DFT results

[CCSD(T)//ωB97X-D3(BJ)] gas-phase dissociative ionization e⁻ + TeMe(vinyl) → TeMe + C2H3⁺ + 2 e⁻ (remark: not checked against measurements): thermochemical threshold energy at 0 K = 11.24 eV